Simulation summary

Formula; Space group; Theory; Result
Sr2Ag3Ga; Fmmm, No. 69; r²SCAN; "nearest-neighbour bond length d(Ag–Ga) 2.61 angstrom; nearest-neighbour bond length d(Sr–Ag) 3.39 angstrom"
MnNb4O12; P1, No. 1; r2SCAN+U; "ΔE_hull 53 meV/atom; volumetric mass density 4.84 g/cc"
Ti4GeC2Bi; P-6m2, No. 187; r²SCAN; "interband imaginary permittivity ε″ at 0.5 eV 61; interband imaginary permittivity ε″ at 0.75 eV 48; interband imaginary permittivity ε″ at 1 eV 23; interband imaginary permittivity ε″ at 1.25 eV 18; interband imaginary permittivity ε″ at 1.5 eV 19; interband imaginary permittivity ε″ at 2 eV 19"
FeCoAl2; P4/mmm; r²SCAN; "average Bader charge of Fe -1.36 e; average Bader charge of Co -2.22 e; average Bader charge of Al 1.79 e"